Simulation summary

Calculations on Cs2Be2O3 (P21/c) with r2SCAN+rVV10 yield an indirect-exciton binding energy E_b with phonon screening included of 0.4140 eV, a lowest exciton binding energy including phonon screening of 0.4140 eV, a radius of the lowest-energy exciton including ionic screening of 3.6 angstrom, a relative weakening of the lowest-lying exciton's binding by ionic polarisation of 49 % and a 90th-percentile phonon energy weighted by contribution to ionic screening of 122 meV.

With r2SCAN+rVV10, we obtain for B1 BaSe an indirect-exciton binding energy E_b with phonon screening included of 0.0669 eV, a lowest exciton binding energy including phonon screening of 0.0669 eV, a radius of the lowest-energy exciton including ionic screening of 11.7 angstrom, a relative reduction in binding energy of the lowest exciton (direct or indirect) due to ionic screening of 52 % and a 90th-percentile phonon energy weighted by contribution to ionic screening of 22 meV.

Calculations on rock-salt SrO with r2SCAN+rVV10 yield an indirect-exciton binding energy E_b with phonon screening included of 0.1124 eV, a lowest exciton binding energy including phonon screening of 0.1124 eV, a radius of the lowest-energy exciton including ionic screening of 6.4 angstrom, a relative weakening of the lowest-lying exciton's binding by ionic polarisation of 69 % and a 90th-percentile phonon energy weighted by contribution to ionic screening of 59 meV.

With r2SCAN+rVV10, we obtain for CsSbSe2 (C2/c) an indirect-exciton binding energy E_b with phonon screening included of 0.2041 eV, a lowest exciton binding energy including phonon screening of 0.2041 eV, a radius of the lowest-energy exciton including ionic screening of 4.5 angstrom, a 90th-percentile phonon energy weighted by contribution to ionic screening of 28 meV and a relative weakening of the lowest-lying exciton's binding by ionic polarisation of 38 %.